Q: What does DFT (r2SCAN) give for an O atom (bonded to 1 In, 1 Ga and 1 Zn; 3.42 Å from the defect) at interstitial H (charge -1; as a hydroxyl; nearest metals Zn at 2.4 Å, Ga at 2.6 Å, Zn at 2.6 Å, Ga at 2.7 Å and Zn at 2.8 Å) in a-InGaZnO (In:Ga:Zn = 1:1:4) (remark: not checked against measurements; a learned potential made the glass; the structure isn't a minimum in HSE06; it may ionize in a larger cell; metals trap two of the electrons, and in HSE06 such forms are almost never as stable as charge +1; includes a lasting rearrangement of the glass; without the cell's charged background, about 0.2 eV higher per unit of positive charge; with the core hole its sign may differ)?
A: The O 1s binding energy shift in the initial-state approximation, relative to the O mean in the pristine film is 0.04 eV and the initial-state O 1s core-level binding energy shift relative to the same atom in the defect-free structure is -0.29 eV.

Q: What does PBEsol with a finer k-mesh on r2SCAN+rVV10 geometries give for (0001)-oriented wurtzite Al$_{0.67}$Sc$_{0.33}$N between shorted (110)-oriented molybdenum electrodes (8 cation planes thick, ordered alloy with zigzag chains of the rarer cation, bcc Mo strained to fit the film, single domain, with Mg in place of all the outermost cations at its top interface, at the top electrode) (remark: the same calculation in r2SCAN+rVV10 missed its lab check; an interface reacted; includes any change in the interface's bonding)?
A: The electron barrier with polarization pointing away from the electrode minus that with it pointing toward the electrode is 0.54 eV.

Q: What does r2SCAN+rVV10 with HSE06 band edges give for the Cu interstitial in rhombohedral bismuth triselenide (R$\bar{3}$m) (remark: a lower state may be missing; this method missed its lab check)?
A: The most positive thermodynamically stable charge state is 1 e and the lowest stable charge state is 0.00 e.

Task: estimate the rev-vdW-DF2 result for an ordered monolayer of the phosphonic acid C10H6F17O3P (R-PO(OH)2 → RPO3H* + H*, R = 1H,1H,2H,2H-perfluorodecyl, H* on a surface anion) on bare tetragonal SrTiO3(001), SrO-ended (2.2 molecules/nm², 2 per cell) (remark: not checked against measurements; protons moved, so the layer isn't quite the equation's product; includes a rearrangement of the surface).
Answer: ΔE$_{rxn}$ per molecule (vs uncoated surface + gas, negative if favourable) -4.01 eV and SAM formation energy per area vs the unfunctionalized surface and gas-phase precursor (favorable when negative) -8.8 eV/nm²

Task: estimate the RPBE on r2SCAN geometries result for Ti diffusion by exchange with a vacancy in dinickel silicide (Pnma) (substitutional on the Ni site, paired with a Ni vacancy, b < a < c setting) (remark: not checked against measurements).
Answer: solute–vacancy binding energy (positive = attractive) 0.22 eV

Q: What does RPBE on rev-vdW-DF2 geometries give for individual Sc atom on a free-standing 1H-TaS$_2$ monolayer in which O occupies one S site of the upper S plane (remark: the same calculation in r2SCAN+rVV10 missed its lab check)?
A: The E$_{ads}$ at the most favorable site, referenced to the isolated atom, positive for binding is 6.17 eV, the transition-state energy for penetration relative to the free atom is -2.38 eV, the energy at the most stable site relative to an adatom on the pristine sheet is -0.51 eV and the E$_{TS}$ for penetration vs. adatom on the pristine sheet is 3.28 eV.

Task: estimate the hybrid DFT (HSE06) result for the B interstitial in zircon-type ZrSiO$_4$ (in the lowest-lying minimum on its diffusion path) (remark: a rival form or path lies close; not checked against measurements).
Answer: relaxation volume of the defect with charge -1, electron chemical potential at the VBM 14.3 Å^3 and relaxation volume at charge -1, Fermi level at the bottom of the conduction band 9.9 Å^3

Q: What does r2SCAN+rVV10 give for the band of the bend of GeH bonded to Ge and two Si (4 modes per cell) on Si$_{0.5}$Ge$_{0.5}$(100) in which the dimer Si carries OH and the dimer Ge carries H, alternating sides along the row (simulation cell of 1.2 nm²) (remark: not checked against measurements; one random arrangement of the alloy)?
A: The IR intensity per cell with the field normal to the surface is 2.5 km/mol.

Task: estimate the r2SCAN+rVV10 on rescaled PBEsol geometries result for adsorbed atomic I on the (0001) surface of elemental ruthenium (P6$_3$/mmc) (A step (close-packed, square microfacet) of the unreconstructed stepped (01$\bar{1}$9) surface, 10.5 Å mean terrace width, A/B steps alternating, 1 I every 8.1 Å along the step) (remark: this method missed its lab check).
Answer: E$_{terrace}$ − E$_{step}$ (total energies at the most stable site of each kind, positive if the step is preferred) 0.12 eV, step energy change Δβ per unit length (I moved from terrace to step) -15 meV/Å, log10 of the step-to-terrace site occupancy ratio (most stable site of each, dilute Boltzmann estimate at 25 °C) 2.1, log10 of the step-to-terrace site occupancy ratio (most stable site of each, dilute Boltzmann estimate at 200 °C) 1.3 and log10 of the step-to-terrace site occupancy ratio (most stable site of each, dilute Boltzmann estimate at 400 °C) 0.9

Q: What does r2SCAN-D4/SMD//B3LYP-D4 with no outer waters give for the aqueous conversion of [WO3(C2H3NO2)]²⁻ (distorted trigonal bipyramidal, singlet, ligand bound by 1 O on N and 1 carbonyl O) to [WO3(C2H3NO2)(H2O)]²⁻ (octahedral, singlet, ligand bound by 1 O on N and 1 carbonyl O) (balanced by liquid water; ligand, in any protonation state: acetohydroxamate) (remark: not checked against measurements)?
A: The standard Gibbs free energy change at 25 °C is 13.5 kJ/mol.

Q: What does DD-PBE0 give for interstitial hydrogen in amorphous indium magnesium oxide (In:Mg = 5:1) (model 3 (145 atoms/cell), Fermi level at E$_C$, reservoir ½H$_2$) (remark: a learned potential made the glass; not checked against measurements)?
A: The formation energy of the most favorable site in the +1 charge state is -1.15 eV and the formation energy at the energetically preferred site for net charge -1, taking only the hydride form for the -1 state is 0.93 eV.

Q: What does r2SCAN+rVV10//rev-vdW-DF2 give for the fragmentation of surface-bound SiH$_3$CH$_3$ into surface-bound CH$_3$ and SiH$_3$ on silicon-terminated NbSi$_2$(10$\bar{1}$2) with 13.7 predeposited silicon atoms per square nanometer (A = 1.53 nm²) (remark: the same calculation in rev-vdW-DF2 missed its lab check on clean surfaces' barriers; the layer has a lower arrangement that the search missed)?
A: The forward barrier E$_a$,fwd, referenced to the adsorbed reactant is 1.55 eV and the transition-state energy relative to the gas-phase reactant is 1.19 eV.

Q: What does hybrid DFT (HSE06) give for a germanium monovacancy near the interface of SiO$_2$ with the (001) face of germanium (site with 4 bonded Ge neighbours, 2.0 Å into Ge from interface 1) (remark: one site in one model)?
A: The net spin moment, q = -3 is 1 μ_B, the d(Ge–Ge), shortest across the vacancy in the -3 charge state is 3.02 Å and the largest atomic Hirshfeld spin population, on Ge, charge state -3 is 0.16 μ_B.

Q: What does r2SCAN+rVV10 give for polar orthorhombic (Pca21) Hf0.5Zr0.5O2 with N on 3.12% of the anion sites and compensating vacancies on 1.56% of the O sites ((001) film at -2% biaxial strain, one quasi-random Hf16Zr16O61N2 cell, uniform polarization reversal with the polar and spacer layers swapping roles)?
A: The average anion displacement relative to the cations is 0.577 Å and the anion effective charge Z$_{eff}$ averaged over its displacement is -2.07 e.

Task: estimate the ωB97M-V//ωB97X-D3(BJ) result for the gas-phase protolysis Ni(CH2CHCH2)Cp + PH3 → Ni(PH2)Cp + CH3CHCH2 (remark: this method missed its lab check on transition metals' reaction enthalpies).
Answer: molar reaction enthalpy Δ$_r$H at T = 298 K 35.8 kJ/mol, Gibbs free energy of reaction at 100 °C and 1 bar 11.1 kJ/mol, Gibbs free energy of reaction at 200 °C and 1 bar 4.7 kJ/mol, Gibbs free energy of reaction at 300 °C and 1 bar -1.6 kJ/mol and Gibbs free energy of reaction at 400 °C and 1 bar -7.9 kJ/mol

Task: estimate the r2SCAN with half a core hole result for an O atom (neighbours Ga at 1.87 Å (which has 4 O), Ga at 1.89 Å (4 O), Zn at 1.99 Å (4 O)) in gallium zinc oxide (amorphous, 2 Ga per 1 Zn) (pristine structure from quench run 8, 1 eV line broadening, absolute energy scale set by the measured peak of ZnO) (remark: not checked against measurements; a learned potential made the glass).
Answer: O K-edge absorption cross section at the 1st of 4 peaks 1.17 Mb, σ$_{peak}$ (O K-edge, 2nd of 4 peaks) 1.14 Mb, O K-edge XANES peak cross-section (peak 3 of 4) 1.00 Mb and photoabsorption cross-section σ at O K-edge peak 4 of 4 0.76 Mb